DFT results

| crystal | system | method | remark | result |
|---|---|---|---|---|
| α-quartz SiO2(0001) with 9.7 geminal silanols per nm² | C atom (bonded to 3 H and In; one of 3 alike) of intact adsorbed InMe3, coverage 0.70 per nm² | r2SCAN on r2SCAN+rVV10 geometries | - | Bader charge on C in the ground state -0.39 e; QTAIM charge of C in the presence of the core hole, including the hole's charge -1.20 e; adsorbate Bader electron gain in the core-hole state (overstates charge transfer) 0.06; full span of initial-state C 1s XPS shifts within the set of like atoms (highest − lowest) 0.26 eV |
| Mo(110) (clean surface) | C atom (bonded to 3 H and S) of intact adsorbed MeSH, areal coverage of 0.89 per square nanometer | r2SCAN on r2SCAN+rVV10 geometries | at best metastable, as a reacted form is lower | Bader charge on C in the ground state -0.13 e; QTAIM charge of C in the presence of the core hole, including the hole's charge -1.11 e; adsorbate Bader electron gain in the core-hole state (overstates charge transfer) 0.70 |